Task: estimate the r²SCAN result for a F-on-O substitution paired with a H interstitial in monoclinic hafnium(IV) oxide (space group P2$_1$/c, monoclinic) (charge 0, at a 3-fold site of O, C1 symmetry, atom: the defect's H, with 3 Hf, 1 F and 3 O as neighbours).
Answer: on-site IFC along the stiffest principal axis (rest of the lattice fixed) 7.52 eV/Å², middle eigenvalue of the on-site force-constant matrix with all other atoms held fixed 6.88 eV/Å², smallest eigenvalue of the on-site force-constant matrix with all other atoms held fixed 3.21 eV/Å² and ΔZPE (H − D, harmonic approximation) 66 meV

Q: What does PBE0-D3(BJ)//ωB97X-D3(BJ) give for the gas-phase dissociative electron attachment e⁻ + BCl2(OPh) → BCl2⁻ + OPh (remark: not checked against measurements)?
A: The reaction threshold energy from thermochemistry at 0 K is 3.57 eV.

Task: estimate the r²SCAN+rVV10 result for Au_2 on θ-TaN(0001) terminated by 1 ML NH at the next N sites (unreacted with the surface) (remark: this method missed its lab check; the slab's magnetism may be an artefact; an idealized termination).
Answer: energy of the heaped or upright form less the flat-lying form -0.36 eV

Q: What does r²SCAN+rVV10 give for the reaction Co(C5H5)(CO)* → Co(C5H5)* + CO* (further dissociation; following CoCp(CO)2 → Co(C5H5)(CO)* + CO*; the grafted Co is bonded to three Mo of the surface) on Mo(110) surface, no adsorbates or surface termination groups (surface cell area 1.12 nm²)?
A: The Bader charge of the reacting Co atom at the transition state is 0.01 e and the Bader charge of the reacting C atom at the transition state is 0.18 e.

Task: estimate the harmonic transition-state theory on r²SCAN+rVV10//rev-vdW-DF2 result for cyclo[C(C(C)(CH))CHCHC(CH$_2$)CHCH]* + O* → cyclo[C(C(C)$_2$)CHCHC(CH$_2$)CHCH]* + OH* on Ru(0001) (remark: the same calculation in rev-vdW-DF2 missed its lab check on barriers).
Answer: base-10 logarithm of the per-site forward rate constant in s⁻¹ at 200 °C and unit coverages -3.5, base-10 logarithm of the per-site forward rate constant in s⁻¹ at 300 °C and unit coverages -0.5, base-10 logarithm of the per-site forward rate constant in s⁻¹ at 400 °C and unit coverages 1.6 and common logarithm of the rate constant of the back reaction in s⁻¹ per site, at 300 °C and unit coverages 4.7

Q: What does rev-vdW-DF2 give for the elementary step NH$_2$NH* + * → NH$_2$N* + H* on Ir(111) (remark: this method missed its lab check)?
A: The transition-state energy relative to the adsorbed reactant is 1.26 eV.

Q: What does LAK on r²SCAN geometries give for an O atom (bonded to 2 In and 1 Ga; 3.66 Å from the defect) at an O vacancy (charge 0; the missing O was bonded to 2 In and 1 Ga; nearest metals In at 1.7 Å, In at 1.8 Å, Ga at 2.4 Å, Ga at 3.5 Å and In at 3.7 Å) in amorphous InGaZnO4 (cooled at 270 K/ps) (remark: such values missed their lab check; a learned potential made the glass; includes a lasting rearrangement of the glass)?
A: The electric quadrupole coupling constant C_Q of the O-17 nucleus is 4.78 MHz.

Task: estimate the r²SCAN + Boltzmann transport result for Ca$_2$MgPt$_2$ (space group Immm, orthorhombic) (remark: this method missed its lab check).
Answer: electron-phonon resistivity at 673 K along [100] 18.7 μΩ·cm, phonon-limited electrical resistivity along b at 673 K 19.0 μΩ·cm, phonon-limited electrical resistivity along c at 673 K 29.2 μΩ·cm and orientationally averaged phonon-limited resistivity at 673 K 21.4 μΩ·cm